Computed values

* tetragonal silicon (#96): HSE06+BSE optical transition energy (median) 3.325 eV
* trigonal CaGeF$_{6}$ (#163): PBEsol optical transition energy (median) 13.55 eV